| formula | system | functional | remark | segregation energy from the fifth atomic layer to the top atomic layer (a covered site) (negative if favourable) [eV] | segregation energy from the fifth atomic layer to the top atomic layer (a threefold site) (negative if favourable) [eV] | E_seg,5→3 (negative if favorable) [eV] |
|---|---|---|---|---|---|---|
| H-covered AlN(0001) surface | neutral Y atom on Al's site, H on three top atoms in four, 1.00 nm² cell | r2SCAN+rVV10 | this method missed its lab check; includes a rearrangement of the surface | -2.82 | -2.80 | 0.09 |